At the DFT-r2SCAN level, FeGe2Ni9 (P4/mmm) shows a nearest-neighbour Fe–Ni distance of 2.47 angstrom, a NN Ni–Ni separation of 2.47 angstrom and a nearest-neighbour Ni–Ge distance of 2.50 angstrom.

According to DFT-r2SCAN, alumotantite (AlO4Ta) has a Pugh's ratio B/G of 1.83, a longitudinal elastic wave velocity (vl) of 7.76 km/s, a shear wave velocity of 4.36 km/s, a vm of 4.85 km/s, a θD of 671 K and a minimum lattice thermal conductivity of 2.0 W/(m K).

At the r²SCAN+rVV10 shifted to the HSE06 gap level, BiBrSbSe (R-3m) shows a computed absorption threshold measured from the band-gap energy of 0.12 eV, a direct-transition absorption onset at α = 10 × 10⁴ cm⁻¹ of 1.70 eV, a linear absorption coefficient (direct transitions, 589 nm) of 11 per μm and an ideal solar cell efficiency for a 0.5 μm thick absorber with direct absorption only of 12.5 %.

According to r²SCAN+rVV10, C8H5BrO3 (P21/c) has a nearest-neighbour H–O distance of 1.00 angstrom, a nearest-neighbour C–H distance of 1.08 angstrom, a nearest-neighbour C–O distance of 1.22 angstrom, a NN C–C separation of 1.38 angstrom and a nearest-neighbour C–Br distance of 1.89 angstrom.

According to r²SCAN + spin-orbit coupling, O5Sc2Ti (Pnma) has a spin-orbit-induced spin splitting in the valence band of 0.00 meV, a valence-band spin-splitting strength αv of 0.00 eV Å, a conduction-band spin splitting of 0.00 meV and a conduction-band spin-splitting coefficient α of 0.00 eV Å.

According to r²SCAN+U, CoO5Tc (C2/c) has a computed direct band gap of 1.60 eV.

According to DFT-r2SCAN, InPd3Sn2 (P2_1/m) has an unscreened intraband plasma energy of 5.71 eV, a lowest principal unscreened plasma frequency of 3.27 eV, a lowest plasmon frequency of 13.08 eV, a −ε′/ε″ (633 nm) of 0.33, a solar absorptance at zero transmittance of 34 % and a visible light transmittance of a 10 nm film of 29 %.

At the DFT-r2SCAN level, Ba2Mg17 (R-3m) shows a density of states at the Fermi level of 0.51 per eV per atom.

According to DFT-r2SCAN, In3Ni2Sc3 (P-62m) has a plasma energy ħω_p of 3.97 eV, a root-mean-square Fermi velocity of 4.57 ×10⁵ m/s, a λ × ρ0 of 15.4 ×10⁻¹⁶ Ω m², a minimum plasma frequency of 2.89 eV, a maximum plasma energy ħω_p of 5.52 eV and a resistivity scaling figure of merit ρλ for the best axis of 8.02 ×10⁻¹⁶ Ω m².

According to r²SCAN+rVV10, As3Rb5Si (Pnma) has a density of states effective mass for electrons of 1.5 m_0, a Nc at 300 K of 4.4e+19 per cm³, an energy offset of the second conduction band from the first of 0.00 eV, a hole effective mass mh* of 2.6 m_0, a mh* (DOS) of 3.6 m_0 and a hole effective density of states (Nv) at 300 K of 1.7e+20 per cm³.

According to DFT-r2SCAN, LiTaIr2 (Fm-3m) has a 5d orbital population per Ta atom (occupied states) of 3.9, an occupied Ta 5d band centre relative to EF of -4.09 eV, a 5d orbital population per Ir atom (occupied states) of 8.0 and an occupied Ir 5d band centre relative to EF of -3.77 eV.

According to DFT-r2SCAN, SrRu2Zn2C (P4/mmm) has a Bader volume averaged over Sr sites of 17.6 Å^3, a Bader volume averaged over Ru sites of 17.2 Å^3, a Bader volume averaged over Zn sites of 16.7 Å^3 and a Bader volume averaged over C sites of 10.5 Å^3.

According to r²SCAN+rVV10, NbTe2I2 (C2/m) has a formation energy of -0.48 eV per atom.

According to r²SCAN+rVV10, AcGaSe3 (C2/m) has a nearest-neighbour Ga–Se distance of 2.37 angstrom and a nearest-neighbour Ac–Se distance of 3.17 angstrom.

According to DFT-r2SCAN, Ca3P4Pt2Zn2 (P-3m1) has an interband ε2 at 3 eV of 9.1 and an interband ε2 at 5 eV of 8.5.

According to DFT-r2SCAN, CoNi3P2 (Ibam) has a density of states at the Fermi level of 0.51 per eV per atom.